Within r2SCAN shifted to the HSE06 gap, anatase-type O2Sn (space group No. 141) is found to have a n(E ⊥ c) at 589 nm of 1.88 and a refractive index n in the crystallographic c direction at λ = 589 nm of 1.92. Experiment gives O2Sn (cassiterite, P42/mnm) a refractive index of 1.997 (single crystal, at 589 nm, in the basal plane) and a refractive index of 2.097 (at 589 nm, along c). Within r2SCAN shifted to the HSE06 gap, EuKO8Se2 (space group No. 2) is found to have a 589 nm refractive index along an indicatrix axis inclined at 44° to b of 1.74, a 589 nm refractive index along an indicatrix axis inclined at 47° to b of 1.76 and a n at 589 nm along the indicatrix axis 36° from the crystallographic c axis of 1.80. SrCo2(HAsO4)(AsO4)(OH)·H2O (space group No. 14) was studied in r2SCAN+U shifted to the HSE06 gap, where its index of refraction along b at a wavelength of 589 nm equals 1.77, its refractive index at 589 nm in a direction 4° from the a axis equals 1.78 and its refractive index approximately perpendicular to (001) at a wavelength of 589 nm equals 1.80. IrLuO6Sr3 (space group No. 167) was studied in r2SCAN shifted to the HSE06 gap, where its n(E ⊥ c) at 589 nm equals 2.08 and its refractive index n in the crystallographic c direction at λ = 589 nm equals 2.24. Within r2SCAN shifted to the HSE06 gap, Ag2F8HfK (space group No. 2) is found to have a n at 589 nm along the indicatrix axis 15° from the crystallographic c axis of 0.85, a refractive index at 589 nm in a direction 20° from the a axis of 1.51 and a 589 nm refractive index along an indicatrix axis inclined at 28° to b of 1.63. Within r2SCAN shifted to the HSE06 gap, Na2O7P2Pb (space group No. 2) is found to have a n at 589 nm along the indicatrix axis 25° from the crystallographic c axis of 1.73, a refractive index at 589 nm in a direction 26° from the a axis of 1.74 and a 589 nm refractive index along an indicatrix axis inclined at 41° to b of 1.75. Within r2SCAN+rVV10 shifted to the HSE06 gap, NaSrP (space group P-62m) is found to have a n(E ⊥ c) at 589 nm of 3.00 and a refractive index n in the crystallographic c direction at λ = 589 nm of 3.20. HgK2Na2Sb2 (space group No. 166) was studied in r2SCAN+rVV10 shifted to the HSE06 gap, where its n(E ⊥ c) at 589 nm equals 2.53 and its refractive index n in the crystallographic c direction at λ = 589 nm equals 3.86. Within r2SCAN+rVV10 shifted to the HSE06 gap, Ag2Sn3Se4 (space group C2/m) is found to have an index of refraction along b at a wavelength of 589 nm of 4.67, a refractive index at 589 nm in a direction 22° from the a axis of 4.34 and a n at 589 nm along the indicatrix axis 59° from the crystallographic c axis of 4.75. LiO5SiTa (space group No. 15) was studied in r2SCAN shifted to the HSE06 gap, where its RI (589 nm, ⊥ bc plane) equals 1.81, its index of refraction along b at a wavelength of 589 nm equals 1.84 and its refractive index n in the crystallographic c direction at λ = 589 nm equals 1.91. Cd3Cl2O6Se2 (space group No. 12) was studied in r2SCAN shifted to the HSE06 gap, where its index of refraction along b at a wavelength of 589 nm equals 1.88, its refractive index along c* at a wavelength of 589 nm equals 1.90 and its RI at 589 nm (along a) equals 1.98. Within r2SCAN shifted to the HSE06 gap, O3SbSc (space group No. 160) is found to have a n(E ⊥ c) at 589 nm of 2.16 and a refractive index n in the crystallographic c direction at λ = 589 nm of 2.06.